Calculated properties

When In3ZnLa2 (Pmm2, No. 25) is calculated with r2SCAN, the cell volume per atom is 27.2 Å³ per atom.